DFT results

Q: What does PBEsol give for Lu (space group P6_3/mmc, #194) (uniaxial strain ε = -2% along [0001]) (remark: without LO-TO splitting)?
A: The ω_max(Γ) is 136 cm^-1.

In the lab, BeO (P63mc) shows a band gap of 10.6 eV.
Q: What does GLLB-SC give for wurtzite BeO (space group P6_3mc, #186)?
A: The theoretical smallest valence-to-conduction band gap at the same k-point is 11.29 eV.

Experimentally, ZnS (F-43m) has a band gap of 3.84 eV (β, zincblende).
Task: estimate the GW (G₀W₀@PBEsol) result for zinc-blende ZnS (space group F-43m, #216).
Answer: theoretical band-gap energy 3.3 eV

When unstrained Os (P63/mmc) is measured, the electron–phonon coupling constant is 0.39 (by McMillan's formula, from Tc and Debye temperature, mu* = 0.13). When unstrained Os (hexagonal close packed, P63/mmc) is measured, the resistivity is 9.5 μΩ cm (293 K). When unstrained Os (hexagonal, P63/mmc) is measured, the resistivity is 9.5 μΩ cm (298 K).
Q: What does r2SCAN give for hexagonal close-packed Os (+1.6% biaxial (0001) strain at constant perpendicular cell length)?
A: The phonon-limited in-plane resistivity ρab at room temperature is 10.64 μΩ cm, the phonon-induced electrical resistivity in the c direction at room temperature is 6.412 μΩ cm, the e-ph coupling constant is 0.482 and the mean free path le of conduction electrons at room temperature is 7.183 nm.